Calculated properties

## AlIrFeNb (F-43m)
r²SCAN results
plasma energy: 2.57 eV
Fermi-surface rms average of vF: 3.52 ×10⁵ m/s
electrical resistivity times electron MFP: 27.1 ×10⁻¹⁶ Ω m²

## Zn11AuBa (C2/m)
r²SCAN results
imaginary part of the dielectric constant due to interband transitions at 3 eV: 11
imaginary part of the dielectric constant due to interband transitions at 5 eV: 3.3